Calculated properties

formula; space group; case; method; remark; result
helium–zirconium neutral-atom pair in isolation; -; for the lowest-energy unrestricted determinant found; scalar-relativistic CCSD(T); unlike r2SCAN's; "number of spin-up minus spin-down electrons with the atoms 0.1 Å apart 4; number of spin-up minus spin-down electrons with the atoms 0.2 Å apart 4; number of spin-up minus spin-down electrons with the atoms 0.25 Å apart 4; number of spin-up minus spin-down electrons with the atoms 0.5 Å apart 2; number of spin-up minus spin-down electrons with the atoms 0.6 Å apart 2; number of spin-up minus spin-down electrons with the atoms 1.1 Å apart 2"
the gas-phase dissociative electron attachment e⁻ + GeF4(thf) → GeF3(thf)⁻ (as loosely held pieces) + F; -; thf: tetrahydrofuran; PBE0-D3(BJ)//ωB97X-D3(BJ); not checked against measurements; thermodynamic threshold (T = 0 K) 1.58 eV
InGaZnO4 in the amorphous state; -; "In atom (with a share of the trapped electrons; neighbours O at 2.16, 2.23, 2.32 and 2.39 Å; nearest metal Ga at 3.30 Å; 3.45 Å from the defect) at interstitial H (charge -1; as a hydroxyl; nearest metals Ga at 2.4 Å, Ga at 2.5 Å, Ga at 2.7 Å, In at 2.8 Å and Ga at 2.9 Å)"; LAK ΔSCF on r2SCAN geometries; "not checked against measurements; a learned potential made the glass; it may ionize in a larger cell; metals trap two of the electrons, and in HSE06 such forms are almost never as stable as charge +1; without the cell's charged background, about 0.2 eV higher per unit of positive charge"; ΔEB(In 3d) with respect to the pristine-film In average -1.15 eV
gas-phase dissociative ionization e⁻ + Hacnac → CH3C(O)CHC(CH3)NH⁺ (rearranged) + CH3 + 2 e⁻; -; parent molecule: 4-methylamino-3-penten-2-one; PBE0-D3(BJ)//ωB97X-D3(BJ); -; thermodynamic threshold (T = 0 K) 10.96 eV
Y-doped layered hexagonal GaN (16.7% of cation sites, layers held flat); -; fully relaxed Ga40Y8N48 supercell, one special quasi-random structure; DFT (LDA); not checked against measurements; relative energy with respect to the wurtzite phase 344.3 meV per formula unit
MgAl2O4 spinel; Fd-3m; Cu on Al's site; r2SCAN with HSE06 band edges; "the carriers may be the host's own; a charge may not be stable; this method missed its lab check"; most positive stable charge 2 e
gas-phase reaction SeH(iPr) → SeH2 + propene; -; -; ωB97M-V//PBE0-D3(BJ); not checked against measurements; "molar enthalpy of reaction, Δ_rH_m, at 298 K 80.7 kJ/mol; Gibbs energy change on reaction at 298 K and 1 bar 36 kJ/mol; Gibbs energy change on reaction at 500 K and 1 bar 5 kJ/mol; Gibbs energy change on reaction at 700 K and 1 bar -25 kJ/mol"
W(CH3NCH2)(N(CH3)2) on W(110); -; -; rev-vdW-DF2; this method missed its lab check; formation energy (reference phases: W(s), CH4(g), NH3(g), H2(g)) 1.53 eV
clean (111) facet of Cu; -; "reaction [C2H5O]* + Ru(EtCp)2 → EtCp* + [C2H5O]Ru(EtCp) (Ru(EtCp)2 = bis(ethylcyclopentadienyl)ruthenium) at a full inhibitor layer of ethanol (bound by EtOH → C2H5O* + ½ H2; 4.7 per nm²), less one molecule per cell,, 10 Pa gas pressure, 1.48 nm² cell"; transition-state theory on r2SCAN+rVV10; "not checked against measurements; a lower path may exist; an inhibitor lifts off the surface, over an unknown barrier; from a constrained structure, not a true saddle; with estimated vibrations"; "log10 of the site-normalised net rate (s⁻¹) at 150 °C, parallel reactions not considered -21.8; log10 of the site-normalised net rate (s⁻¹) at 250 °C, parallel reactions not considered -17.7; log10 of the site-normalised net rate (s⁻¹) at 350 °C, parallel reactions not considered -14.9"
gaseous TiOCl2; -; name: dichlorooxotitanium; B2GP-PLYP-D3(BJ)//ωB97X-D3(BJ); not checked against measurements; "ionization energy without geometry relaxation 12.29 eV; adiabatic IE 11.04 eV; EA_v 1.97 eV; EA_ad 2.30 eV; negative-ion vertical detachment energy 2.48 eV"
Si4O5N2 on Si(001); -; "N atom (bonded to 4 Si at 1.79 to 2.02 Å; 5.9 Å from the defect's centre; 1.7 Å into the amorphous Si4O5N2 from the interface) at a Si vacancy (charge 0; 1.8 Å into the Si from the interface) in a stack"; PBEsol ΔSCF on HSE06 geometries; "atoms' shifts narrowly missed their lab check; one small model of the interface; atoms move off their sites"; final-state term of ΔEB(N 1s) relative to the same atom in the defect-free model -0.58 eV
reaction cyclo[CH(Si)CHCHCHCH]* → (Cp)* + Si* on Ni/Si-terminated NiSi(111); -; -; optB88-vdW//rev-vdW-DF2; the same calculation in rev-vdW-DF2 missed its lab check; activation energy from the adsorbed reactant 0.39 eV